Calculated properties

With MACE-MPA-0 (machine-learned potential), we obtain for Al3Pt2Mo2Ti (P4mm) (remark: without LO-TO splitting) a highest phonon wavenumber at q = 0 (without LO–TO splitting) of 286 cm⁻¹.

Calculations on ZrMo2O8 (P-3m1) with PET-OMAD-S+D3(BJ) (machine-learned potential) (remark: without LO-TO splitting) yield a highest phonon wavenumber at q = 0 (without LO–TO splitting) of 997 cm⁻¹.

With PBEsol, we obtain for InGaAl2N4 (P-42m) (remark: without LO-TO splitting) a highest phonon wavenumber at q = 0 (without LO–TO splitting) of 667 cm⁻¹.

With PBEsol, we obtain for Ag2IrCuAl2 (F222) (remark: without LO-TO splitting) a highest phonon wavenumber at q = 0 (without LO–TO splitting) of 371 cm⁻¹.

With PET-MAD-S 1.6 (machine-learned potential), we obtain for Hf3Si5C8 (P3m1) (remark: without LO-TO splitting) a highest phonon wavenumber at q = 0 (without LO–TO splitting) of 914 cm⁻¹.

With r2SCAN, we obtain for Ti2CuAl3 (R-3m) (remark: without LO-TO splitting) a highest phonon wavenumber at q = 0 (without LO–TO splitting) of 532 cm⁻¹.

With r2SCAN, we obtain for SnZnAg2S4 (I-42m) (+0.5% biaxial strain in the (001) plane) (remark: without LO-TO splitting) a highest phonon wavenumber at q = 0 (without LO–TO splitting) of 335 cm⁻¹.

With PBEsol, we obtain for ilmenite-type ZnGeO3 (+1.5% biaxial strain in the (11-20) plane) (remark: without LO-TO splitting) a highest phonon wavenumber at q = 0 (without LO–TO splitting) of 673 cm⁻¹.

With PBEsol, we obtain for GaAlSc2N4 (C2/m) (remark: without LO-TO splitting) a highest phonon wavenumber at q = 0 (without LO–TO splitting) of 661 cm⁻¹.

Calculations on AgPd2Sc (P4/mmm) with HSE06 (remark: without LO-TO splitting) yield a highest phonon wavenumber at q = 0 (without LO–TO splitting) of 207 cm⁻¹.

Calculations on RbPSe3 (Immm) with r2SCAN (remark: without LO-TO splitting) yield a highest phonon wavenumber at q = 0 (without LO–TO splitting) of 511 cm⁻¹.

With PBEsol+D3, we obtain for LaKS2 (R-3m) (-1.5% uniaxial strain along [1-100]) (remark: without LO-TO splitting) a highest phonon wavenumber at q = 0 (without LO–TO splitting) of 245 cm⁻¹.

Calculations on TaSi2C3 (Imm2) with r2SCAN (remark: without LO-TO splitting) yield a highest phonon wavenumber at q = 0 (without LO–TO splitting) of 780 cm⁻¹.

Calculations on SnGeBi2Te5 (R3m) with rVV10 (remark: without LO-TO splitting) yield a highest phonon wavenumber at q = 0 (without LO–TO splitting) of 161 cm⁻¹.

With PBEsol, we obtain for HfIn2MgO6 (R3) (-4.5% uniaxial strain along [11-20]) (remark: without LO-TO splitting) a highest phonon wavenumber at q = 0 (without LO–TO splitting) of 669 cm⁻¹.

Calculations on Al3FeTiZr (R3m) with PBEsol (remark: without LO-TO splitting) yield a highest phonon wavenumber at q = 0 (without LO–TO splitting) of 507 cm⁻¹.

With HSE12, we obtain for C11b AlCr2 (-2% uniaxial strain along [100]) (remark: without LO-TO splitting) a highest phonon wavenumber at q = 0 (without LO–TO splitting) of 455 cm⁻¹.

With HSE06, we obtain for AlIn3ScN5 (R3m) (+2% uniaxial strain along [1-100]) (remark: without LO-TO splitting) a highest phonon wavenumber at q = 0 (without LO–TO splitting) of 751 cm⁻¹.

Calculations on Cu2YLaSe4 (P-3m1) with r2SCAN (remark: without LO-TO splitting) yield a highest phonon wavenumber at q = 0 (without LO–TO splitting) of 326 cm⁻¹.

Calculations on In3BAs3Sb (Pm) with PET-MAD-S 1.6 (machine-learned potential) (remark: without LO-TO splitting) yield a highest phonon wavenumber at q = 0 (without LO–TO splitting) of 520 cm⁻¹.

With PBEsol, we obtain for Cu5Au3 (Cmmm) (+2.4% biaxial strain in the (001) plane) (remark: without LO-TO splitting) a highest phonon wavenumber at q = 0 (without LO–TO splitting) of 211 cm⁻¹.

Calculations on MoZn3N4 (Pmn21) with r2SCAN (remark: without LO-TO splitting) yield a highest phonon wavenumber at q = 0 (without LO–TO splitting) of 848 cm⁻¹.

Calculations on NbGeP (P4/nmm) with PBEsol (remark: without LO-TO splitting) yield a highest phonon wavenumber at q = 0 (without LO–TO splitting) of 370 cm⁻¹.

Calculations on Ba6Se3TeS2 (C2/m) (-1% biaxial strain in the (001) plane) with r2SCAN (remark: without LO-TO splitting) yield a highest phonon wavenumber at q = 0 (without LO–TO splitting) of 186 cm⁻¹.